First-principles data

Calculations on Cd2Mg2SSeTe2 (space group Pmm2) with PBEsol (remark: doubtful) yield a hole eff. mass (directional harmonic avg.) of 0.299 m_0. Calculations on SiGe$_2$N$_4$ (space group P2$_1$/m, monoclinic) with r2SCAN yield a V/N of 12 Å³/atom. With PBEsol, we obtain for a (010)-oriented Cs$_2$HfS$_3$ surface (space group P2$_1$/m, monoclinic) (thickness t = 7.7 Å) a surface energy γ of 0.2 J/m^2. When SnS (Pnma) is measured, the electron affinity is 3.65 eV (single crystal, 300 K, XPS and IPES). With HSE06@PBE, we obtain for the (010) surface of alpha-SnS (space group Pnma) (6.0 Å film) a conduction band minimum below the vacuum level of 4.2 eV.